Computed values

Calculations on the reaction CH3NH2* → CH2NH2* + H* on Si/Ti-terminated C54-TiSi2(131) (axes a < b < c) with rev-vdW-DF2 (remark: not checked against measurements) yield a ΔEr (each adsorbed species calculated separately) of 0.38 eV.